Computed values

formula, symmetry, theory, electrons' deformation potential [eV]
SnNa₂S₃, Cmc2₁, "strained cells' levels (r2SCAN, without spin-orbit coupling)", 1.1
Mg2Cd3TeS4, I-4m2, "strained cells' levels (r2SCAN, without spin-orbit coupling)", 3.2
HgBeS2, I-42d, "strained cells' levels (r2SCAN, without spin-orbit coupling)", 4.3
BiScTeO6, P-31c, "strained cells' levels (r2SCAN, without spin-orbit coupling)", 4.0